With transition-state theory on rev-vdW-DF2//r2SCAN+rVV10, we obtain for MoO2Cl2 adsorbed on a full inhibitor layer of (3-aminopropyl)triethoxysilane (bound by APTES + H* → SiC7H18NO2* + C2H6O; 1.4 per nm²) on amorphous SiO₂ surface with an OH density of 4.1 nm⁻² (1.45 nm² cell) (remark: not checked against measurements; one patch of a glass that a learned potential made; the slab has a lower form; with estimated vibrations) an Arrhenius E_a for molecular desorption at 400 °C of 0.76 eV, a log10[k_des,mol (s⁻¹)] at 250 °C of 11.0 and a log10[k_des,mol (s⁻¹)] at 400 °C of 12.7.